* P1 Sb1 Zr2 [P63/mmc]: r²SCAN plasma energy in r2SCAN 2.51 eV, resistivity at 300 K of a square wire 8 nm wide in r2SCAN 65.7 μΩ cm, phonon-limited resistivity at 77 K by Ziman's formula in r2SCAN 3.96 μΩ cm, rise of the phonon-limited resistivity with temperature at 300 K in r2SCAN 0.38 % per K, Drude lifetime of the electrons at 300 K in r2SCAN 25.7 fs, ratio of the highest to the lowest resistivity by direction 1.10